Simulation summary

| Crystal | Case | Functional | Remark | Cu 2p3/2 binding energy (referenced to the Fermi level, calibrated to one measured line) [eV] | Binding energy offset of the copper 2p3/2 photoemission peak from the substrate's own peak [eV] | Cu 2p3/2 CLS in the initial-state approximation, relative to the substrate peak [eV] | Cu 2p3/2 final-state shift vs. the substrate line [eV] |
|---|---|---|---|---|---|---|---|
| clean Cu(111) surface | surface Cu atom (bonded to 9 Cu, and to Ga of the adsorbate; level with the adsorbate-free surface's top heavy atom; one of 3 alike) beside reacted GaBr3 (split into BrGa (on Cu) and 2 × Br (on Cu)), adsorbate coverage of 1.14 per nm² | r²SCAN ΔSCF on r²SCAN+rVV10 geometries | its lab check passed, but had no case like this; other products may be lower | 932.94 | 0.14 | 0.13 | 0.01 |